First-principles data

Within DFT-r2SCAN, Sn3TeSe2 (space group Pnma) (temperature: 600, carriers: electrons, doping: 19) is found to have a polar optical phonon scattering rate of electrons in the pure crystal at 600 K of 81.8 per ps, a deformation potential constant E1 for electrons of 3.1 eV and an ε∞ (AMSET input) of 16.7.
Within AMSET without the carriers' screening of phonons (r2SCAN's bands fitted to HSE06's, with spin-orbit coupling), ZnSb2 (space group P41212) (temperature: 600, bands: hse06, carriers: electrons, doping: 19) is found to have a polar optical phonon scattering rate of electrons in the pure crystal at 600 K of 13.7 per ps and a Seebeck coefficient calculated with AMSET at 600 K and an electron concentration of 10¹⁹ cm⁻³ of -486 μV K⁻¹.